Within r²SCAN, Gd- and Ta-codoped o-Hf₀.₅Zr₀.₅O₂ (Pca2₁), Gd at 3.12% and Ta at 3.12% of the cation sublattice (fully relaxed at zero stress, one Hf₁₅Zr₁₅GdTaO₆₄ special quasirandom structure, uniform switching path that exchanges the polar and spacer layers) (remark: the same calculation in r2SCAN+rVV10 missed its lab check; another path to the same state is lower; real films switch at far lower fields) is found to have an intrinsic coercive field for forward switching, from the steepest slope of the energy path of 11.5 MV/cm and an intrinsic coercive field from the maximum slope of the switching path, backward of 12.3 MV/cm.

Within r²SCAN, Hf₀.₅Zr₀.₅O₂ (polar orthorhombic, No. 29) doped with Ga on 6.25% of cation sites and F on 3.12% of anion sites (zero stress, single Hf₁₅Zr₁₅Ga₂O₆₂F₂ SQS, homogeneous polarization switching via the tetragonal phase) (remark: the same calculation in r2SCAN+rVV10 missed its lab check; the tetragonal structure is distorted; real films switch at far lower fields) is found to have an intrinsic coercive field for forward switching, from the steepest slope of the energy path of 12.9 MV/cm and an intrinsic coercive field from the maximum slope of the switching path, backward of 8.0 MV/cm.

Within GGA-PBEsol, polar orthorhombic (Pca21) ZrO₂ with Y on 6.25% of the cation sites and compensating vacancies on 1.56% of the O sites ((111)-oriented film at -2% epitaxial strain, biaxial, one Zr₃₀Y₂O₆₃ special quasirandom structure, uniform switching through the t-phase) (remark: the same calculation in r2SCAN+rVV10 missed its lab check; real films switch at far lower fields) is found to have an intrinsic coercive field for forward switching, from the steepest slope of the energy path of 7.7 MV/cm and an intrinsic coercive field from the maximum slope of the switching path, backward of 5.8 MV/cm.

polar o-ZrO₂ with 6.25% of the cations replaced by Ce ((111) film, -1% biaxial strain, Zr₃₀Ce₂O₆₄ SQS cell, homogeneous polarization switching with polar and spacer layers interchanged) was studied in DFT-LDA (remark: the same calculation in r2SCAN+rVV10 missed its lab check; real films switch at far lower fields), where its intrinsic coercive field for forward switching, from the steepest slope of the energy path equals 7.7 MV/cm and its intrinsic coercive field from the maximum slope of the switching path, backward equals 7.6 MV/cm.

Within r²SCAN+rVV10, polar orthorhombic (Pca21) ZrO₂ with Al on 6.25% of the cation sites and compensating vacancies on 1.56% of the O sites (-1% biaxially strained (001) film, disorder represented by a single Zr₃₀Al₂O₆₃ SQS, concerted polarization flip via Pbcm as the oxygens pass between cations from one side of their plane to the other) (remark: this method missed its lab check; real films switch at far lower fields) is found to have an intrinsic coercive field for forward switching, from the steepest slope of the energy path of 16.1 MV/cm and an intrinsic coercive field from the maximum slope of the switching path, backward of 11.6 MV/cm.

Within GGA-PBEsol, Gd- and Nb-codoped o-ZrO₂ (Pca2₁), Gd at 6.25% and Nb at 6.25% of the cation sublattice (fully relaxed at zero stress, one Zr₂₈Gd₂Nb₂O₆₄ special quasirandom structure, uniform switching path that exchanges the polar and spacer layers) (remark: the same calculation in r2SCAN+rVV10 missed its lab check; real films switch at far lower fields) is found to have an intrinsic coercive field for forward switching, from the steepest slope of the energy path of 8.5 MV/cm and an intrinsic coercive field from the maximum slope of the switching path, backward of 9.2 MV/cm.

polar o-ZrO₂ with 6.25% of the cations replaced by Ti ((111) film, -3% biaxial strain, Zr₃₀Ti₂O₆₄ SQS cell, homogeneous polarization switching with polar and spacer layers interchanged) was studied in GGA-PBEsol (remark: the same calculation in r2SCAN+rVV10 missed its lab check; real films switch at far lower fields), where its intrinsic coercive field for forward switching, from the steepest slope of the energy path equals 10.0 MV/cm and its intrinsic coercive field from the maximum slope of the switching path, backward equals 10.0 MV/cm.

ZrO₂ (polar orthorhombic, No. 29) doped with Y on 12.5% of cation sites and F on 6.25% of anion sites (fully relaxed at zero stress, one Zr₂₈Y₄O₆₀F₄ special quasirandom structure, uniform switching path that exchanges the polar and spacer layers) was studied in GGA-PBEsol (remark: the same calculation in r2SCAN+rVV10 missed its lab check; real films switch at far lower fields), where its intrinsic coercive field for forward switching, from the steepest slope of the energy path equals 10.1 MV/cm and its intrinsic coercive field from the maximum slope of the switching path, backward equals 4.7 MV/cm.

polar orthorhombic (Pca21) HfO2 ((011) film at -1% biaxial strain, uniform polarization reversal through the tetragonal structure) was studied in r²SCAN (remark: the same calculation in r2SCAN+rVV10 missed its lab check; real films switch at far lower fields), where its intrinsic coercive field for forward switching, from the steepest slope of the energy path equals 21.2 MV/cm and its intrinsic coercive field from the maximum slope of the switching path, backward equals 21.5 MV/cm.

Within DFT-LDA, polar o-Hf₀.₂₅Zr₀.₇₅O₂ with 3.12% of the cations replaced by Ce (zero stress, single Zr₂₄Hf₇CeO₆₄ SQS, homogeneous polarization switching via the tetragonal phase) (remark: the same calculation in r2SCAN+rVV10 missed its lab check; real films switch at far lower fields) is found to have an intrinsic coercive field for forward switching, from the steepest slope of the energy path of 11.1 MV/cm and an intrinsic coercive field from the maximum slope of the switching path, backward of 11.3 MV/cm.

polar orthorhombic (Pca21) ZrO₂ with Ni on 3.12% of the cation sites and compensating vacancies on 1.56% of the O sites (stress-free, one Zr₃₁NiO₆₃ SQS, homogeneous ferroelectric reversal, oxygen shifting across the cation planes via the Pbcm phase) was studied in DFT-LDA (remark: the same calculation in r2SCAN+rVV10 missed its lab check; real films switch at far lower fields), where its intrinsic coercive field for forward switching, from the steepest slope of the energy path equals 13.9 MV/cm and its intrinsic coercive field from the maximum slope of the switching path, backward equals 13.9 MV/cm.

Within DFT-LDA, wurtzite GaN co-doped with Zn (8.33% of cation sites) and Ta (4.17% of cation sites) (stress-free, single Ga₄₂Zn₄Ta₂N₄₈ special quasirandom structure, collective polarization reversal through the hexagonal-BN-like intermediate) (remark: the same calculation in r2SCAN+rVV10 missed its lab check; real films switch at far lower fields) is found to have an intrinsic coercive field for forward switching, from the steepest slope of the energy path of 33.7 MV/cm and an intrinsic coercive field from the maximum slope of the switching path, backward of 34.7 MV/cm.